Computed values

Compound	Space group	Method	Maximum atomic magnetic moment μ_max [Bohr magnetons]	Magnetization [T]	Spin polarization ratio at the Fermi energy (absolute value) [%]	Energetic preference for ferromagnetism over the lowest-lying alternative ordering [meV per magnetic atom]
tetragonal Sr₂LaCu₂O₇	#139	r²SCAN	0.33	0.00	0.00	-17